hexagonal ordered Hf0.5Zr0.5Sb0.5P0.5 in P63mc, hexagonal was studied in r2SCAN (remark: metallic, and in good metals electrons carry most of the heat), where its Pugh's ductility index (B/G) equals 1.68, its speed of sound (longitudinal) equals 5.16 km s⁻¹, its transverse wave speed cT equals 2.97 km s⁻¹, its Debye sound velocity vD equals 3.30 km s⁻¹, its ΘD equals 357 K and its κL,min equals 0.81 W/m·K.
Cs2KMn(CN)6 in P21/c was studied in r2SCAN, where its Pugh's ductility index (B/G) equals 3.05, its speed of sound (longitudinal) equals 3.08 km s⁻¹, its transverse wave speed cT equals 1.47 km s⁻¹, its Debye sound velocity vD equals 1.65 km s⁻¹, its ΘD equals 175 K and its κL,min equals 0.42 W/m·K.
Within r2SCAN, rhombohedral Al2Hf5N3 in R-3m, rhombohedral (remark: metallic, and in good metals electrons carry most of the heat) is found to have a Pugh's ductility index (B/G) of 1.38, a speed of sound (longitudinal) of 5.66 km s⁻¹, a transverse wave speed cT of 3.43 km s⁻¹, a Debye sound velocity vD of 3.79 km s⁻¹, a ΘD of 460 K and a κL,min of 1.2 W/m·K.
Within r2SCAN, tetragonal V5W4Pd in P4/mmm, tetragonal (remark: metallic, and in good metals electrons carry most of the heat) is found to have a Pugh's ductility index (B/G) of 3.29, a speed of sound (longitudinal) of 5.14 km s⁻¹, a transverse wave speed cT of 2.39 km s⁻¹, a Debye sound velocity vD of 2.69 km s⁻¹, a ΘD of 329 K and a κL,min of 0.93 W/m·K.
InNb3(PO4)6 in R3 was studied in r2SCAN, where its Pugh's ductility index (B/G) equals 1.47, its speed of sound (longitudinal) equals 5.81 km s⁻¹, its transverse wave speed cT equals 3.47 km s⁻¹, its Debye sound velocity vD equals 3.84 km s⁻¹, its ΘD equals 470 K and its κL,min equals 1.2 W/m·K.
Within r²SCAN+rVV10, tetragonal Ca4Bi2S in I4/mmm, tetragonal is found to have a Pugh's ductility index (B/G) of 1.57, a speed of sound (longitudinal) of 4.08 km s⁻¹, a transverse wave speed cT of 2.39 km s⁻¹, a Debye sound velocity vD of 2.65 km s⁻¹, a ΘD of 250 K and a κL,min of 0.49 W/m·K.
Within r2SCAN, hexagonal Zr2Sn in P63/mmc, hexagonal (remark: metallic, and in good metals electrons carry most of the heat) is found to have a Pugh's ductility index (B/G) of 1.90, a speed of sound (longitudinal) of 5.04 km s⁻¹, a transverse wave speed cT of 2.80 km s⁻¹, a Debye sound velocity vD of 3.12 km s⁻¹, a ΘD of 331 K and a κL,min of 0.75 W/m·K.
Within r2SCAN, monoclinic SrMg3(P2O7)2 in P21/c, monoclinic is found to have a Pugh's ductility index (B/G) of 1.60, a speed of sound (longitudinal) of 7.18 km s⁻¹, a transverse wave speed cT of 4.19 km s⁻¹, a Debye sound velocity vD of 4.65 km s⁻¹, a ΘD of 613 K and a κL,min of 1.7 W/m·K.